Q: What does CCSD(T)//ωB97X-D3(BJ) give for the gas-phase dissociative electron attachment e⁻ + SiH2MeCl → SiH2Me + Cl⁻ (remark: not checked against measurements)?
A: The thermodynamic threshold (T = 0 K) is 1.25 eV.

Q: What does B2GP-PLYP-D3(BJ)//ωB97X-D3(BJ) give for the gas-phase ion-pair formation e⁻ + HNiPr2 → (CH3)2CHNHCH(CH2)CH3⁺ (rearranged) + H⁻ + e⁻ (parent molecule: diisopropylamine) (remark: not checked against measurements)?
A: The thermodynamic threshold (T = 0 K) is 7.97 eV.

Q: What does ωB97M-V//ωB97X-D3(BJ) give for the gas-phase ion-pair formation e⁻ + tBuNHNH2 → CH3C(CH2)(CH3)NHNH2⁺ (rearranged) + H⁻ + e⁻ (parent molecule: tert-butylhydrazine) (remark: not checked against measurements)?
A: The thermodynamic threshold (T = 0 K) is 8.19 eV.

Q: What does B2GP-PLYP-D3(BJ)//ωB97X-D3(BJ) give for the gas-phase dissociative electron attachment e⁻ + MeN=CH2 → CH3NCH + H⁻ (parent molecule: N-methylmethanimine) (remark: not checked against measurements)?
A: The thermodynamic threshold (T = 0 K) is 3.50 eV.

Q: What does PBE0-D3(BJ)//ωB97X-D3(BJ) give for electron ionization of gaseous BCl3(OH2) with neutral loss of BCl3 to leave H2O⁺ and 2 free electrons (remark: not checked against measurements)?
A: The thermodynamic threshold (T = 0 K) is 12.63 eV.

Q: What does ωB97M-V//ωB97X-D3(BJ) give for the CN⁻ + C2F5 fragmentation channel in DEA to gaseous C2F5CN (parent molecule: pentafluoropropionitrile) (remark: not checked against measurements)?
A: The thermodynamic threshold (T = 0 K) is 0.80 eV.

Task: estimate the ωB97M-V//ωB97X-D3(BJ) result for the CrCl⁺ + O + 2e⁻ channel in electron ionization of gaseous CrOCl (remark: not checked against measurements; unsure, as CCSD(T) disagrees).
Answer: thermodynamic threshold (T = 0 K) 12.84 eV

Task: estimate the r²SCAN-D4//ωB97X-D3(BJ) result for the gas-phase dissociative ionization e⁻ + MoCl3(OiPr) → MoCl3 + OiPr⁺ (rearranged) + 2 e⁻ (remark: not checked against measurements).
Answer: thermodynamic threshold (T = 0 K) 9.17 eV

Task: estimate the PBE0-D3(BJ)//ωB97X-D3(BJ) result for the dissociative attachment process e + AlClBr → Br + AlCl⁻ in the gas phase (remark: not checked against measurements).
Answer: thermodynamic threshold (T = 0 K) 2.20 eV

Q: What does B2GP-PLYP-D3(BJ)//ωB97X-D3(BJ) give for the gas-phase dissociative electron attachment e⁻ + SnCl2(OMe) → SnCl(OMe)⁻ + Cl (remark: not checked against measurements)?
A: The thermodynamic threshold (T = 0 K) is 0.65 eV.

Task: estimate the B2GP-PLYP-D3(BJ)//ωB97X-D3(BJ) result for the dissociative attachment process e + ReO3F → F + ReO3⁻ in the gas phase (remark: not checked against measurements).
Answer: thermodynamic threshold (T = 0 K) 2.15 eV

Task: estimate the B2GP-PLYP-D3(BJ)//ωB97X-D3(BJ) result for the SbO2⁺ + F + 2e⁻ channel in electron ionization of gaseous SbO2F (remark: not checked against measurements; a ground state's spin is unsure).
Answer: thermodynamic threshold (T = 0 K) 14.00 eV

Q: What does r²SCAN-D4//ωB97X-D3(BJ) give for electron-attachment-induced CF3 loss from gas-phase Se(CF3)Cl giving SeCl⁻ (remark: not checked against measurements)?
A: The thermodynamic threshold (T = 0 K) is 0.03 eV.

Q: What does B2GP-PLYP-D3(BJ)//ωB97X-D3(BJ) give for the gas-phase ion-pair formation e⁻ + Ta(NH2)4 → Ta(NH2)3⁺ + NH2⁻ + e⁻ (remark: not checked against measurements)?
A: The thermodynamic threshold (T = 0 K) is 8.87 eV.

Q: What does r²SCAN-D4//ωB97X-D3(BJ) give for the gas-phase dissociative electron attachment e⁻ + GeMe2(NH2)2 → GeMe2(NH2) + NH2⁻ (remark: not checked against measurements)?
A: The thermodynamic threshold (T = 0 K) is 2.93 eV.

Q: What does r²SCAN-D4//ωB97X-D3(BJ) give for the gas-phase ion-pair formation e⁻ + dmbd → CH3C(CH2)CCH2⁺ + CH3⁻ + e⁻ (parent molecule: 2,3-dimethyl-1,3-butadiene) (remark: not checked against measurements)?
A: The thermodynamic threshold (T = 0 K) is 10.97 eV.

Q: What does r²SCAN-D4//ωB97X-D3(BJ) give for the CI3 + H⁻ channel of DEA to gaseous CHI3 (remark: not checked against measurements)?
A: The thermodynamic threshold (T = 0 K) is 2.95 eV.

Task: estimate the B2GP-PLYP-D3(BJ)//ωB97X-D3(BJ) result for the gas-phase dissociative ionization e⁻ + GaH3(OMe2) → GaH3 + Me2O⁺ + 2 e⁻ (remark: not checked against measurements).
Answer: thermodynamic threshold (T = 0 K) 10.50 eV

Task: estimate the r²SCAN-D4//ωB97X-D3(BJ) result for the dissociative attachment process e + AcOH → H + OAc⁻ in the gas phase (parent molecule: acetic acid) (remark: not checked against measurements).
Answer: thermodynamic threshold (T = 0 K) 1.37 eV

Q: What does CCSD(T)//ωB97X-D3(BJ) give for the dipolar dissociation (DD) channel e⁻ + TiF3Cl → F⁻ + [TiF2Cl]⁺ + e⁻ (gas phase) (remark: not checked against measurements; some of this molecule's thresholds have a large triples correction)?
A: The thermodynamic threshold (T = 0 K) is 11.56 eV.

Q: What does PBE0-D3(BJ)//ωB97X-D3(BJ) give for the gas-phase ion-pair formation e⁻ + Hf(NMe2)(OH) → Hf(OH)⁺ + NMe2⁻ + e⁻ (remark: not checked against measurements)?
A: The thermodynamic threshold (T = 0 K) is 9.83 eV.

Task: estimate the ωB97M-V//ωB97X-D3(BJ) result for ion-pair production in the gas phase (e + Sn(OH)2 → Sn(OH)⁺ + OH⁻ + e) (remark: not checked against measurements).
Answer: thermodynamic threshold (T = 0 K) 9.06 eV

Task: estimate the B2GP-PLYP-D3(BJ)//ωB97X-D3(BJ) result for the ZrHF + F⁻ channel of DEA to gaseous ZrHF2 (remark: not checked against measurements).
Answer: thermodynamic threshold (T = 0 K) 3.62 eV

Q: What does ωB97M-V//ωB97X-D3(BJ) give for the gas-phase dissociative electron attachment e⁻ + TiEt → Ti + C2H5⁻ (remark: not checked against measurements; a ground state's spin is unsure)?
A: The thermodynamic threshold (T = 0 K) is 2.06 eV.